First-principles data

compound; case; functional; remark; result
SiBCN (amorphous, 8 at% H, model formula Si28B24N54C8H10); reaction Si-C + H2O → Si-OH + H-C of one molecule with one Si-C bond, for a single 1.82 Å bond selected for its low transition-state energy, attacked Si coordinated by 3 N and 1 C, leaving C by 1 B and 2 Si at 106° and 133° to that bond; transition-state theory on r²SCAN+rVV10; "not checked against measurements; the glass is a bond-switching model; other bonds change too; this glass's gap and easiest reactions may be those of defects; may be several orders of magnitude too high; the attacked bond doesn't fully break; no tunnelling or back reaction"; base-10 logarithm of the unimolecular rate constant in s⁻¹ for reaction of the pre-reactive complex at 25 °C 1.9
inward B diffusion at Ta(110); 1.6 B atoms/nm², from the lowest-energy site within 2.15 Å below the surface to the lowest-energy site at a depth of 2.15–4.3 Å; RPBE + harmonic transition-state theory on rescaled rev-vdW-DF2 geometries and vibrations; not checked against measurements; "log₁₀(k/s⁻¹) at 200 °C -3.0; log₁₀(k/s⁻¹) at 300 °C -0.2; log₁₀(k/s⁻¹) at 400 °C 1.8"
gas-phase reaction Ru(CH2CHCH2)2(cod) → Ru(cyclo[CH2CH2CHCHCH2CHCHCH])(CH2CHCH2) + CH3CHCH2; cod: 1,5-cyclooctadiene; transition-state theory on r²SCAN-D4//PBE0-D3(BJ) with Lindemann falloff; the same calculation in ωB97M-V missed its lab check on main-group rates; log10 k(T, p) in s⁻¹ for T = 300 °C, p = 100 Pa, bath gas N2 -8.4
O penetration into stepped Ir(211); O coverage 9.6 nm⁻² (7 per cell), least strongly bound atom, lowest-energy adsorption site → lowest-energy subsurface site (depth ≤ 2.15 Å), others stay on the surface; BEEF-vdW + harmonic transition-state theory on rescaled rev-vdW-DF2 geometries and vibrations; "not checked against measurements; rough, as the saddle is mainly a motion of other atoms; the saddle leads to a state with another adatom moved"; "log₁₀(k/s⁻¹) at 200 °C -6.1; log₁₀(k/s⁻¹) at 300 °C -2.8; log₁₀(k/s⁻¹) at 400 °C -0.5"
the gas-phase reaction Al(N(CH3)2)2(CH3O) → AlH(N(CH3)2)(CH3O) + CH3NCH2; -; transition-state theory on r²SCAN-D4//PBE0-D3(BJ) with Lindemann falloff; "the same calculation in ωB97M-V missed its lab check on main-group rates; the saddle lies below the separated products"; log10 k(T, p) in s⁻¹ for T = 300 °C, p = 100 Pa, bath gas N2 -1.7
outward diffusion of B at the Mo(110) surface; 1.8 B atoms/nm², from its most stable site up to 2.15 Å deep to that on the surface; r²SCAN+rVV10 + harmonic transition-state theory on rescaled rev-vdW-DF2 geometries and vibrations; not checked against measurements; "log₁₀(k/s⁻¹) at 200 °C 7.4; log₁₀(k/s⁻¹) at 300 °C 8.4; log₁₀(k/s⁻¹) at 400 °C 9.2"
amorphous Si28B6P4O75 (BPSG, 3 B : 2 P : 14 Si); reaction P=O + NH3 → P(NH2)-OH of one molecule with one P=O bond, at one 1.45 Å bond picked for a low transition state, with the attacked P bonded to O at 1.45, O at 1.56, O at 1.57 and O at 1.58 Å, and the double bond's O to P at 1.45 Å, the 1st of 2 such; transition-state theory on r²SCAN+rVV10; "not checked against measurements; the glass is a bond-switching model; may be several orders of magnitude too high; no tunnelling or back reaction"; "base-10 logarithm of the unimolecular rate constant in s⁻¹ for reaction of the pre-reactive complex at 25 °C -12.8; log₁₀ of the pseudo-first-order rate constant per bond in s⁻¹, in equilibrium with gas at 1 bar and 25 °C -12.8"
outward diffusion of O at the Rh(111) surface; 1.8 O atoms/nm², from its most stable site 2.15 to 4.3 Å deep to that up to 2.15 Å deep; rev-vdW-DF2 + harmonic transition-state theory; -; "log₁₀(k/s⁻¹) at 200 °C -6.0; log₁₀(k/s⁻¹) at 300 °C -2.6; log₁₀(k/s⁻¹) at 400 °C -0.2"
outward diffusion of H at the Si-terminated PtSi(011) surface; axes b < a < c, 1.3 H atoms/nm², from its most stable site 2.37 to 4.73 Å deep to that up to 2.37 Å deep, no tunneling; BEEF-vdW + harmonic transition-state theory on rescaled rev-vdW-DF2 geometries and vibrations; "not checked against measurements; a lower route may have been missed"; "log₁₀(k/s⁻¹) at 200 °C 9.8; log₁₀(k/s⁻¹) at 300 °C 10.3; log₁₀(k/s⁻¹) at 400 °C 10.7"
outward migration of atomic fluorine at the silicon-terminated (111) surface of CoSi2; θ_F = 4.0 nm⁻² (2 atoms/cell), least-bound atom, IS: lowest minimum at depth 2.58–5.16 Å, FS: lowest subsurface minimum at depth ≤ 2.58 Å, rest of the adlayer still adsorbed; rev-vdW-DF2 + harmonic transition-state theory; "not checked against measurements; the thin clean slab is slightly more stable with its upper planes slid; a whole plane shifted sideways, so it may depend on the slab's size; the saddle leads to a state with a displaced host atom"; "log₁₀(k/s⁻¹) at 200 °C 9.3; log₁₀(k/s⁻¹) at 300 °C 9.9; log₁₀(k/s⁻¹) at 400 °C 10.4"
OSG (SiCOH) with one methyl group per Si atom (modeled as Si22C22O33H66); reaction Si-CH3 + H2 → Si-H + CH4 of one molecule with one Si-CH3 bond, attack at the Si of one SiO2C2 unit, 1.85 Å bond picked for low saddle-point energy, leaving C attached to 3 H and 1 Si at 111°, 111° and 113° to this bond; transition-state theory on r²SCAN+rVV10; "not checked against measurements; the glass is a bond-switching model; other bonds change too; may be several orders of magnitude too high; no tunnelling or back reaction"; "base-10 logarithm of the unimolecular rate constant in s⁻¹ for reaction of the pre-reactive complex at 25 °C -39.6; log₁₀ of the pseudo-first-order rate constant per bond in s⁻¹, in equilibrium with gas at 1 bar and 25 °C -42.3"
outward diffusion of H at the Ru/Si-terminated CsCl-type RuSi(110) surface; 1.4 × 10¹⁴ H atoms/cm², from the preferred site 2.15–4.3 Å deep to the preferred subsurface site in the top 2.15 Å, tunneling not included; RPBE + harmonic transition-state theory on rescaled rev-vdW-DF2 geometries and vibrations; not checked against measurements; "log₁₀(k/s⁻¹) at 200 °C 11.8; log₁₀(k/s⁻¹) at 300 °C 12.0; log₁₀(k/s⁻¹) at 400 °C 12.2"